PET-OMat-S (machine-learned potential) run on Y₃TlZnAs₄ (space group P4̄3m, cubic) finished: bulk modulus = 37 GPa
PET-OMat-S (machine-learned potential) run on ordered ScTa₀.₅Nb₀.₅N₂ (space group P6̄m2, hexagonal) finished: bulk modulus = 254 GPa
PET-MAD-S 1.6+D3(BJ) (machine-learned potential) run on ordered In₀.₅Ga₀.₅P₀.₂₅Sb₀.₅As₀.₂₅ (space group P1, triclinic) finished: bulk modulus = 56 GPa
r²SCAN run on AgAlTe2 (space group I-42d) finished: bulk modulus = 47 GPa
DFT-LDA run on Ca₂ZnSn (space group Amm2, orthorhombic) (remark: doubtful: it relaxed to a cell whose proportions differ from the given one's by over 8%) finished: bulk modulus = 41 GPa
PET-MAD-S 1.6 (machine-learned potential) run on ordered AlP₀.₅As₀.₂₅Sb₀.₂₅ (space group R3m, rhombohedral) finished: bulk modulus = 68 GPa
GGA-PBE run on B2 LiMg (space group Pm3̄m, cubic) finished: bulk modulus = 26 GPa
PET-MAD-S 1.6 (machine-learned potential) run on Pb₃Sn₂S₄Se (space group R3m, rhombohedral) finished: bulk modulus = 54 GPa
PET-MAD-S 1.6 (machine-learned potential) run on Sr4H7F (space group P-43m) finished: bulk modulus = 39 GPa
PET-OMat-S (machine-learned potential) run on CoAl7 (space group C2/m) finished: bulk modulus = 96 GPa
DFT-LDA run on InNbSe₂Te₂ (space group P2/m, monoclinic) finished: bulk modulus = 48 GPa
SevenNet-l3i5 (machine-learned potential) run on ordered Sn₀.₂Ge₀.₈Te (space group Cm, monoclinic) finished: bulk modulus = 29 GPa
PET-OMAD-S (machine-learned potential) run on AgCu2Sn (space group P21/m) finished: bulk modulus = 105 GPa
GGA-PBEsol run on ordered BeCd₀.₅Zn₀.₅Te₀.₅Se₁.₅ (space group Cm, monoclinic) finished: bulk modulus = 63 GPa
GGA-PBE run on NbCoPb (space group F4̄3m, cubic) finished: bulk modulus = 146 GPa
PET-OMAD-S (machine-learned potential) run on Hf6TaC7 (space group C2/m) finished: bulk modulus = 242 GPa